First-principles data

Formula & Case & Theory & Remark & Result \\
\hline
CsCl-type RuAl(110) / Si-terminated fluorite NiSi2(111) junction & listed from the bottom up, strained by up to 1.4%, each crystal's close-packed rows turned from the last one's by 9° & r2SCAN & an idealized interface & net Bader charge per unit area on the bottom RuAl layer -0.9 e/nm²; Bader-partitioned net charge per unit area of the upper NiSi$_2$ 0.9 e/nm² \\
RuAl(110)/TaN(111)/RuAl(110) sandwich with CsCl-type RuAl and 11 atomic planes of Ta-terminated rock-salt TaN & listed from the bottom up, matched at 8:12:8 surface cells, strained by up to 3%, each crystal's close-packed rows turned from the last one's by 7° then 7° & r2SCAN & an idealized interface; a layer is distorted or partly rebuilt & net Bader charge per unit area on the bottom RuAl layer -3.8 e/nm²; σ$_{Bader}$(TaN) 7.7 e/nm²; Bader-partitioned net charge per unit area of the upper RuAl -3.9 e/nm² \\